First-principles data

[r²SCAN+rVV10] InSnF3 (Cmcm) (remark: has imaginary modes): lowest phonon frequency ω_min (imaginary shown as negative) = -39 cm⁻¹, phonon cutoff frequency = 460 cm⁻¹, highest LO phonon frequency at Γ = 460 cm⁻¹
[r2SCAN meta-GGA] Bi2GaO5 (C2/c) (remark: has imaginary modes): lowest phonon frequency ω_min (imaginary shown as negative) = -403 cm⁻¹
[r2SCAN meta-GGA] KH2PO4 (P-1) (remark: has imaginary modes): lowest phonon frequency ω_min (imaginary shown as negative) = -518 cm⁻¹, phonon cutoff frequency = 3019 cm⁻¹, highest LO phonon frequency at Γ = 3019 cm⁻¹
[r2SCAN meta-GGA] Al2SnO(BO3)2 (R32) (remark: has imaginary modes): lowest phonon frequency ω_min (imaginary shown as negative) = -32 cm⁻¹, phonon cutoff frequency = 1385 cm⁻¹, highest LO phonon frequency at Γ = 1385 cm⁻¹
[r2SCAN meta-GGA] copper pyroarsenate (C2/m) (remark: has imaginary modes): lowest phonon frequency ω_min (imaginary shown as negative) = -101 cm⁻¹, phonon cutoff frequency = 1032 cm⁻¹, highest LO phonon frequency at Γ = 1032 cm⁻¹
[r2SCAN meta-GGA] SrAu2O2 (I41/amd) (remark: has imaginary modes): lowest phonon frequency ω_min (imaginary shown as negative) = -130 cm⁻¹, phonon cutoff frequency = 602 cm⁻¹, highest LO phonon frequency at Γ = 600 cm⁻¹
[r2SCAN meta-GGA] Ti2ON (P4/mmm) (remark: has imaginary modes): lowest phonon frequency ω_min (imaginary shown as negative) = -169 cm⁻¹, phonon cutoff frequency = 566 cm⁻¹
[r²SCAN+U] Ag2CrO2(PO4) (C2/m) (remark: has imaginary modes): lowest phonon frequency ω_min (imaginary shown as negative) = -15 cm⁻¹, phonon cutoff frequency = 1098 cm⁻¹, highest LO phonon frequency at Γ = 1081 cm⁻¹
[r²SCAN+U] Ca2CrF8 (P-1) (remark: has imaginary modes): lowest phonon frequency ω_min (imaginary shown as negative) = -32 cm⁻¹, phonon cutoff frequency = 759 cm⁻¹, highest LO phonon frequency at Γ = 759 cm⁻¹
[r²SCAN+rVV10] tungsten diselenide (P-6m2) (remark: has imaginary modes): lowest phonon frequency ω_min (imaginary shown as negative) = -14 cm⁻¹, phonon cutoff frequency = 310 cm⁻¹
[r2SCAN meta-GGA] BaCuGaF6 (C2) (remark: has imaginary modes): lowest phonon frequency ω_min (imaginary shown as negative) = -44 cm⁻¹, phonon cutoff frequency = 549 cm⁻¹, highest LO phonon frequency at Γ = 548 cm⁻¹
[r2SCAN meta-GGA] mottramite (lead copper vanadate hydroxide) (remark: has imaginary modes): lowest phonon frequency ω_min (imaginary shown as negative) = -24 cm⁻¹, phonon cutoff frequency = 3351 cm⁻¹, highest LO phonon frequency at Γ = 3351 cm⁻¹
[r²SCAN+rVV10] As2SeS2 (R-3m) (remark: has imaginary modes): lowest phonon frequency ω_min (imaginary shown as negative) = -99 cm⁻¹, phonon cutoff frequency = 327 cm⁻¹
[r²SCAN+rVV10] Tl2SnS3 (C2/m) (remark: has imaginary modes): lowest phonon frequency ω_min (imaginary shown as negative) = -12 cm⁻¹, phonon cutoff frequency = 380 cm⁻¹, highest LO phonon frequency at Γ = 380 cm⁻¹
[r²SCAN+rVV10] AsTeSe2 (P1) (remark: has imaginary modes): lowest phonon frequency ω_min (imaginary shown as negative) = -12 cm⁻¹, phonon cutoff frequency = 273 cm⁻¹, highest LO phonon frequency at Γ = 272 cm⁻¹
[r²SCAN+rVV10] BaSr2SnSe4 (Imma) (remark: has imaginary modes): lowest phonon frequency ω_min (imaginary shown as negative) = -46 cm⁻¹, phonon cutoff frequency = 194 cm⁻¹, highest LO phonon frequency at Γ = 194 cm⁻¹
[r2SCAN meta-GGA] Li8IrO6 (R-3) (remark: has imaginary modes): lowest phonon frequency ω_min (imaginary shown as negative) = -76 cm⁻¹
[r2SCAN meta-GGA] Lu2Ta2O7 (Fd-3m) (remark: has imaginary modes): lowest phonon frequency ω_min (imaginary shown as negative) = -227 cm⁻¹
[r2SCAN meta-GGA] SrCu2F8 (I422) (remark: has imaginary modes): lowest phonon frequency ω_min (imaginary shown as negative) = -46 cm⁻¹, phonon cutoff frequency = 714 cm⁻¹, highest LO phonon frequency at Γ = 714 cm⁻¹
[r2SCAN meta-GGA] Pb3ZrF10 (Cmcm) (remark: has imaginary modes): lowest phonon frequency ω_min (imaginary shown as negative) = -48 cm⁻¹, phonon cutoff frequency = 555 cm⁻¹, highest LO phonon frequency at Γ = 555 cm⁻¹
[r²SCAN+U+rVV10] CoCl2·H2O (Pna21) (remark: has imaginary modes): lowest phonon frequency ω_min (imaginary shown as negative) = -23 cm⁻¹, phonon cutoff frequency = 3650 cm⁻¹, highest LO phonon frequency at Γ = 3650 cm⁻¹
[r2SCAN meta-GGA] La2GeMoO8 (I-4) (remark: has imaginary modes): lowest phonon frequency ω_min (imaginary shown as negative) = -37 cm⁻¹, phonon cutoff frequency = 901 cm⁻¹
[r²SCAN+rVV10] Bi4Te5Se (C2/m) (remark: has imaginary modes): lowest phonon frequency ω_min (imaginary shown as negative) = -49 cm⁻¹
[r2SCAN meta-GGA] Bi(SO4)F (Pnma) (remark: has imaginary modes): lowest phonon frequency ω_min (imaginary shown as negative) = -33 cm⁻¹, phonon cutoff frequency = 1250 cm⁻¹, highest LO phonon frequency at Γ = 1250 cm⁻¹
[r²SCAN+U] BaSm2CoO5 (Immm) (remark: has imaginary modes): lowest phonon frequency ω_min (imaginary shown as negative) = -53 cm⁻¹, phonon cutoff frequency = 774 cm⁻¹, highest LO phonon frequency at Γ = 774 cm⁻¹
[r2SCAN meta-GGA] Nb2SbO7F (Cmmm) (remark: has imaginary modes): lowest phonon frequency ω_min (imaginary shown as negative) = -175 cm⁻¹, phonon cutoff frequency = 986 cm⁻¹, highest LO phonon frequency at Γ = 986 cm⁻¹
[r2SCAN meta-GGA] CaHfO3 (I4/mcm) (remark: has imaginary modes): lowest phonon frequency ω_min (imaginary shown as negative) = -168 cm⁻¹, phonon cutoff frequency = 851 cm⁻¹
[r2SCAN meta-GGA] AgAl2O2(PO4) (C2/c) (remark: has imaginary modes): lowest phonon frequency ω_min (imaginary shown as negative) = -22 cm⁻¹, phonon cutoff frequency = 1199 cm⁻¹, highest LO phonon frequency at Γ = 1199 cm⁻¹
[r2SCAN meta-GGA] BaZn3In2O7 (P63mc) (remark: has imaginary modes): lowest phonon frequency ω_min (imaginary shown as negative) = -95 cm⁻¹, phonon cutoff frequency = 646 cm⁻¹
[r²SCAN+U] Pb2CoTeO6 (P-1) (remark: has imaginary modes): lowest phonon frequency ω_min (imaginary shown as negative) = -26 cm⁻¹, phonon cutoff frequency = 706 cm⁻¹
[r²SCAN+rVV10] GaAlP2S8 (P222) (remark: has imaginary modes): lowest phonon frequency ω_min (imaginary shown as negative) = -15 cm⁻¹, phonon cutoff frequency = 597 cm⁻¹, highest LO phonon frequency at Γ = 597 cm⁻¹
[r²SCAN+rVV10] In2GeTe4 (I-4) (remark: has imaginary modes): lowest phonon frequency ω_min (imaginary shown as negative) = -28 cm⁻¹, phonon cutoff frequency = 180 cm⁻¹, highest LO phonon frequency at Γ = 177 cm⁻¹